Calculated properties

## isolated slab of 10 cation layers cleaved from bulk rutile TiO₂ (P42/mnm) along the (001) plane, 2×2 cell, with 4 NH3 taken up on each face per 84 Å² cell
r²SCAN on r²SCAN+rVV10 geometries results
remark: not checked against measurements; these methods wrongly put other TiO2 phases below rutile
E − E(bulk P42/mnm rutile + free NH₃) at 0 K: 159.5 meV per cation